At the HSE06+D3 level, BiZnPTe (space group R-3m) (+0.5% biaxial strain in the (0001) plane) shows a calculated bandgap energy of 0.97 eV.
According to HSE06+D3(BJ), C9H5N (space group P-1, #2) has a calculated bandgap energy of 3.93 eV.
According to CAM-B3LYP, AgRbC2 (space group P4/mmm, #123) has a calculated bandgap energy of 6.46 eV.
According to PBEsol, PbLi2GeSe4 (space group I-42m, #121) has a calculated bandgap energy of 1.38 eV.
At the HSE06 level, GaPtMg (space group P-62m, #189) shows a calculated bandgap energy of 0.00 eV.
At the HISS level, SnCuO2 (space group C2/m, #12) shows a calculated bandgap energy of 2.53 eV.
At the HSE06 level, Ga3Al5As3Sb5 (space group R3m) shows a calculated bandgap energy of 0.42 eV.
At the vdW-DF3-opt2 level, Ag3Ba2Se2P2 (space group I4/mmm, #139) shows a calculated bandgap energy of 0.00 eV.
At the MVS level, VTaSi3C5 (space group P3m1, #156) shows a calculated bandgap energy of 0.00 eV.
At the AM05 level, corundum-type indium sulphide shows a calculated bandgap energy of 0.41 eV. Experiment gives In2S3 (I41/amd) a band gap of 1.96 eV.
According to LDA, C6H8N2 (space group P2_1/c, #14) has a calculated bandgap energy of 2.36 eV.
According to HSE06, Co2PtAl3 (space group Cmmm) has a calculated bandgap energy of 0.00 eV.
At the sX-LDA level, Ir2BaBAs (space group I4mm, #107) shows a calculated bandgap energy of 0.00 eV.
At the HSE06 level, carbon diselenide (space group Pa-3, #205) (at 6 GPa) shows a calculated bandgap energy of 2.29 eV.
According to HSE12, AlZr3O (space group Cmcm, #63) has a calculated bandgap energy of 0.00 eV.
At the PBEsol+DMFT level, Al5Ni4Co (space group P3m1, #156) shows a calculated bandgap energy of 0.00 eV.